Computed values

| formula | symmetry | case | experiment | method | result |
|---|---|---|---|---|---|
| sodium beryllate | No. 139 | - | - | PBEsol | density ρ 2.240 g/cc; average nearest-neighbor distance 1.802 Å; length of lattice vector a 3.376 Å; lattice constant c 11.32 Å; average of the 2 shortest interatomic distances from the Be site 1.440 Å |
| zinc-blende GaAs | F-43m | +1.5% uniaxial strain along [001] | unstrained GaAs (cubic, F-43m): density 5.32 g/cm³ (298 K) | PBEsol | density ρ 5.187 g/cc; average nearest-neighbor distance 2.468 Å; shortest As–neighbor distance in the first coordination shell 2.468 Å; maximum first-shell bond length around arsenic 2.468 Å; mean transverse normal strain -0.466 % |
| ordered Hf0.25Zr0.75N | No. 221 | - | - | PBEsol | density ρ 9.028 g/cc; average nearest-neighbor distance 2.269 Å; length of lattice vector a 4.538 Å; mean Zr–neighbor distance (6 nearest neighbors) 2.269 Å; mean Hf–neighbor distance (6 nearest neighbors) 2.269 Å |
| HfZrNi2Sn2 | P-4m2 | - | - | PBEsol | density ρ 9.355 g/cc; average nearest-neighbor distance 2.618 Å; mean Hf–neighbor distance (4 nearest neighbors) 2.614 Å; mean Zr–neighbor distance (4 nearest neighbors) 2.628 Å |